First-principles data

With DFT-r2SCAN, we obtain for Al2K3F9 (P4/mmm) an energy of formation of -3.52 eV per atom.

With DFT-r2SCAN, we obtain for HgPbF4 (R-3m) an energy of formation of -2.08 eV per atom.